Crystal  Symmetry  Method  Theoretical band gap [eV]
AgCdF₅  P1̄, no. 2  hybrid DFT (HSE06)  2.7
ScF<sub>3</sub>  P-3m1  hybrid DFT (HSE06)  8.2
Bi<sub>2</sub>WO<sub>6</sub>  C2/m  hybrid DFT (HSE06)  3.2
Tl4CuTe3  I4/mcm  hybrid DFT (HSE06)  0.0
Y2VO4(AsO4)  I-4m2  DFT (r2SCAN)  3.8
KAlTe2  I-42d  HSEsol  3.0
SrBe<sub>2</sub>N<sub>2</sub>  I4/mcm  an optimally tuned hybrid with spin-orbit coupling  3.6
NaAuS  Cmcm  HSE06 with spin-orbit coupling  2.9